Calculated properties

formula & space group & functional & conduction-band effective mass [m_0] \\
\hline
CsLi$_2$CuO$_2$ & I4/mmm & GGA-PBEsol & 0.50 \\